Calculated properties

Formula	Space group	Case	Theory	Result	experiment
HfZrGe$_2$O$_8$	No. 119	-	r2SCAN+rVV10	computed band gap E$_g$ 4.97 eV	-
InBP$_2$	No. 160	-	PBE	D(E) averaged from about 0.2 eV below to about 0.2 eV above E$_F$ 0.064 states/eV per atom	-
wurtzite AlN	P63mc	-	GW (G0W0@PBE)	computed E$_g$ (direct) 5.652 eV	band gap 6.3 eV (2H wurtzite, direct)
In$_3$GaSe$_2$S$_2$	No. 160	biaxially strained by +3% in the (0001) plane, cell otherwise fixed	PBE+D3(BJ)	m$_e$* 0.22 m0	-